Na2SiH6 (Fm-3m)
functional: r²SCAN
occupation n_3p per Si atom: 2.8
centroid of the occupied Si 3p PDOS (E_VBM = 0): -4.57 eV
occupation n_1s per H atom: 1.3
centroid of the occupied H 1s PDOS (E_VBM = 0): -3.10 eV